Computed values

crystal  space group  theory  percentage area of the dominant form in the equilibrium habit, from slabs optimised with a machine-learned interatomic potential and not DFT [%]  elongation of the Wulff construction from slabs optimized with a machine learning interatomic potential but not with DFT  sphericity of the equilibrium crystal shape from slabs relaxed with a machine-learning potential rather than DFT
NaSc3B4Sb2  P-3m1  a learned potential, on slabs that it relaxed and DFT didn't  43  1  0.87